[RPBE//r2SCAN+rVV10] single-silanol-terminated (101) surface of α-cristobalite SiO₂ with a hydroxyl density of 4.9 nm⁻², etch step (*NH)(*O)2SiF + HF(g) + HF(g) → (*NH)(*O)SiF2 + *OH + HF(g) (HF breaking the Si-O back bond, with a second HF as the proton's relay; NH in place of one of the site's O neighbours), 1.63 nm² cell (remark: not checked against measurements; a better way to the gas may need less): E_des of the gaseous product = 0.25 eV
[HSE06-D3(BJ)//r2SCAN+rVV10] OH/H-terminated Si(100)-(2×1), one of each per dimer, with all OH groups on the same side of the dimer row, reaction O-H* + GaMe3 → O-GaMe2* + CH4 (first ligand exchange), 1.18 nm² cell (remark: not checked against measurements; includes a rearrangement after desorption): desorption energy of the volatile product = -0.10 eV